Within r2SCAN on r2SCAN+rVV10 geometries, an unsupported 6-cation-layer HfO₂ (110) slab cleaved from the tetragonal P42/nmc phase (indexed on a 3.6 × 3.6 × 5.2 Å cell, with 1 × (O added as a peroxide) on each face per 26 Å² cell) (remark: not checked against measurements; it may have no barrier to the lower form; only metastable) is found to have a surface energy γ (mean of both faces, relative to the crystal and free O2 at 0 K) of 1.92 J/m², an energy above the monoclinic bulk (space group P21/c), with O₂ referenced to the free molecule at 0 K of 667.9 meV per cation and a size of the vacuum-level shift from one face to the other of 0.00 eV.